DFT results

[HSE] Cu4GaAl3 (space group P4/mmm) (remark: doubtful: it includes the strain energy of another functional's geometry): enthalpy of formation = -0.11 eV atom⁻¹
[LDA] ordered Hf0.5Zr0.5Cu2 (space group F-43m) (remark: doubtful: it includes the strain energy of another functional's geometry): enthalpy of formation = -0.07 eV atom⁻¹
[r²SCAN+SOC] ZrMoCN (space group P-6): enthalpy of formation = -0.61 eV atom⁻¹
[HSE] Na2LiP (sodium lithium phosphide) (space group P6_3/mmc): enthalpy of formation = -0.51 eV atom⁻¹
[RPA@r²SCAN] MoV2C2 (molybdenum vanadium carbide) (space group R-3m): enthalpy of formation = -0.29 eV atom⁻¹
[LDA] ZrTiN2 (space group P-6m2): enthalpy of formation = -2.07 eV atom⁻¹
[TM] Zr-Pt-Rh-Zn compound Zr3PtRh2Zn3 (space group P-62m): enthalpy of formation = -0.66 eV atom⁻¹
[r²SCAN] Zr4AlSiN2 (space group P-6m2): enthalpy of formation = -1.23 eV atom⁻¹